Simulation summary

Q: What does r2SCAN give for RbInO2 (R-3m)?
A: The net spin moment is 0.0 μB/atom.

Task: estimate the r2SCAN+rVV10 result for tetragonal Li3IrIn4 (I4/mmm).
Answer: net spin moment 0.0 μB/atom

Task: estimate the r2SCAN result for orthorhombic Y3Mg2Cu3 (Cmcm) (remark: the magnetic order is undecided).
Answer: net spin moment 0.1 μB/atom

Task: estimate the r2SCAN+rVV10 result for monoclinic Cu2CdSnTe3S (Cm).
Answer: net spin moment 0.0 μB/atom